the reaction AlCl2* → AlCl* + Cl* on Rh(100) / harmonic transition-state theory on rev-vdW-DF2 (remark: this method missed its lab check on barriers) / log10 of the forward rate constant in s⁻¹ (200 °C) 11.8 / log10 of the forward rate constant in s⁻¹ (300 °C) 11.9 / log10 of the forward rate constant in s⁻¹ (400 °C) 11.9 / log10 of the backward rate constant in s⁻¹ (300 °C, per site at unit coverages) 6.5
the reaction Ir(CH3C(O)CHC(CH2)O)(acac)* → Ir(acac)* + CH3C(O)CHC(CH2)O* on Ir(100), acac: acetylacetonate / harmonic transition-state theory on r²SCAN+rVV10//rev-vdW-DF2 (remark: the same calculation in rev-vdW-DF2 missed its lab check on barriers; the barrier may be far too high, as the path may not begin at the reactant's lowest pose) / log10 of the forward rate constant in s⁻¹ (200 °C) 0.0 / log10 of the forward rate constant in s⁻¹ (300 °C) 2.6 / log10 of the forward rate constant in s⁻¹ (400 °C) 4.4 / log10 of the backward rate constant in s⁻¹ (300 °C, per site at unit coverages) 0.9
reaction MoCp2Cl2* → Mo(cyclo[CCHCHCHCH])CpCl2* + H* on Mo(110) precovered with 1.7 (Cp) per nm², 1.75 nm² cell / harmonic transition-state theory on RPBE//rev-vdW-DF2 (remark: an adsorbed state may be short-lived; the barrier may be too low, as DFT didn't follow the whole path; may be too fast, as any rise to the separated fragments isn't counted) / log10 of the forward rate constant in s⁻¹ (200 °C) 8.3 / log10 of the forward rate constant in s⁻¹ (300 °C) 9.1 / log10 of the forward rate constant in s⁻¹ (400 °C) 9.7